At the PBEsol level, SnGeSi4N8 in Pm, no. 6 (+3% uniaxial strain along [001]) shows an energy relative to the unstrained cell of 6.314 meV/atom and a uniaxial stress, positive in tension of 6.199 GPa. According to PBE, L12 MnZn3 (remark: not the ground state) has a density of states within about 0.2 eV of the Fermi level of 0.576 states/eV per atom, a mean Fermi velocity of 4.959 10⁵ m/s, a spin polarisation near the Fermi level of -30.26 %, a shear modulus (Hill average) of 47.71 GPa, a Young's modulus (Hill average) of 120.7 GPa and an elastic constant C11 of 121.9 GPa. At the PBE level, Co2NiSi6 in I4/mmm (+1% uniaxial strain along [100]) shows a lowest optical phonon at the zone centre (negative if imaginary) of 139.1 cm⁻¹. According to PET-OMat-S (machine-learned potential), FeCo9 in Amm2, no. 38 has a shear modulus (Hill average) of 90.02 GPa and a Young's modulus (Hill average) of 209.5 GPa. At the r2SCAN level, B2 TaW shows an elastic constant C44 of 56.11 GPa, a Poisson's ratio (Hill average) of 0.382, a longitudinal speed of sound in a polycrystal of 4.380 km/s, a transverse speed of sound in a polycrystal of 1.912 km/s and an elastic Debye temperature of 250.7 K. According to PBE, La2ScTiO6 in P4/mmm (at 4 GPa) has a change in volume of -2.275 %. At the WC level, anatase titanium dioxide in I4_1/amd, no. 141 (started as C2/c) shows an energy relative to the anatase structure of 0.000 meV/atom. At the PBE level, AlGaNAs in Pc, no. 7 shows a theoretical band gap of 0.0 eV. At the PBE level, CaMg2PBi in P3m1 shows a mean electron mass of 0.12 electron masses. At the PBE level, TaVIr2 in P4/mmm, no. 123 shows a density of states within about 0.2 eV of the Fermi level of 0.915 states/eV per atom and a mean Fermi velocity of 4.151 10⁵ m/s. At the MACE-MPA-0 (machine-learned potential) level, TaCo3 in Pm-3m, no. 221 (on the lattice of TaRu3) shows a shear modulus (Hill average) of 50.28 GPa, a Young's modulus (Hill average) of 120.2 GPa, an elastic constant C11 of 118.7 GPa, an elastic constant C12 of 39.27 GPa, an elastic constant C44 of 58.89 GPa and a Poisson's ratio (Hill average) of 0.195. According to PBE+U, K3GdAs2S8 in C2/c, no. 15 has an energy of formation of -1.2 eV per atom. According to PBE, KScO2 in R-3m, no. 166 (+1.6% biaxial strain in the (0001) plane, other dimensions held) has an energy relative to the unstrained cell of 5.510 meV/atom and a mean in-plane stress, positive in tension of 4.099 GPa. At the PBE level, Pd4Ni3 in R-3m, no. 166 (+3% biaxial strain in the (0001) plane) shows a density of states within about 0.2 eV of the Fermi level of 1.517 states/eV per atom, a spin polarisation near the Fermi level of -70.36 % and a largest spin moment on one atom of 0.910 μB. At the r2SCAN level, NiHfO3 in R3c, no. 161 (remark: doubtful) shows a hole mass (harmonic mean over directions) of 4.421 m_e. At the LDA level, Cd2Bi in P6/mmm shows a mean Fermi velocity of 8.311 10⁵ m/s. At the LDA level, Cd2SSe in R-3m, no. 166 (at 2 GPa) shows a mean Fermi velocity of 3.905 10⁵ m/s. At the LDA level, W2Mo2SeTe7 in Pm (remark: doubtful: it includes the strain energy of another functional's geometry) shows an energy of formation of -0.2 eV per atom. At the LDA level, RbCl in P63/mmc shows a lowest optical phonon at the zone centre (negative if imaginary) of 37.30 cm⁻¹. At the PET-OMat-S (machine-learned potential) level, GaAlN2 in P3m1, no. 156 (P3m1 order with 50% unlike pairs) shows a volume of 11 Å³ per atom. According to r2SCAN, CdHgS2 in P3m1, no. 156 (+2% uniaxial strain along [11-20]) has a theoretical band gap of 0.5 eV. According to WC, Mn2Co2N in P4/mmm (-2% biaxial strain in the (110) plane) has a density of states within about 0.2 eV of the Fermi level of 1.346 states/eV per atom, a spin polarisation near the Fermi level of 19.99 % and a largest spin moment on one atom of 1.605 μB. According to LDA, MnRu in Amm2, no. 38 has a density of states within about 0.4 eV of the Fermi level of 1.035 states/eV per atom. According to PBE0@PBE, an ultrathin sheet of ZrNCl (zirconium nitride chloride) (+1.5% uniaxial strain in its plane, at right angles to a shortest lattice vector, other dimensions held) has an ionization potential of 7.8 eV. According to SevenNet-0 (machine-learned potential), GdZnTl in P6_3/mmc, no. 194 (+1.6% biaxial strain in the (0001) plane) has an energy relative to the unstrained cell of 2.299 meV/atom and a mean in-plane stress, positive in tension of 0.931 GPa. At the MACE-MPA-0+D3(BJ) (machine-learned potential) level, TiSnS3Se in P3m1 (+2.4% biaxial strain in the (0001) plane) (remark: without LO-TO splitting) shows a top optical phonon of 339 cm⁻¹. At the PBE level, CoPtPdNi in Cmmm, no. 65 (+0.5% uniaxial strain along [001]) shows a longest distance from Pd to its first shell of neighbours of 2.805 Å and a mean transverse strain of -0.149 %. According to optB86b-vdW, Ta2H (ditantalum hydride) in C2/m, no. 12 has a density of states within about 0.2 eV of the Fermi level of 0.532 states/eV per atom and a mean Fermi velocity of 5.354 10⁵ m/s. At the r2SCAN level, ZrTaSi2 in Pmm2, no. 25 (at 2.5 GPa) shows a lattice constant a of 4.700 Å, a lattice constant b of 7.562 Å, a lattice constant c of 7.417 Å, a density of 8.274 g/cm³, a mean distance to the nearest neighbour of 2.614 Å and a mean distance from the Zr site to its first shell of neighbours of 2.845 Å. At the B3LYP level, GaSbN2 in P3m1, no. 156 (at 0.5 GPa) shows a theoretical smallest direct gap of 1.546 eV. At the MS2 level, an ultrathin sheet of Sb2Se3 (antimony selenide) shows an electron affinity of 4.4 eV. According to MACE-MPA-0 (machine-learned potential), InGa4AlP6 in R3, no. 146 (+2% biaxial strain in the (0001) plane) has a volume of 23 Å³ per atom.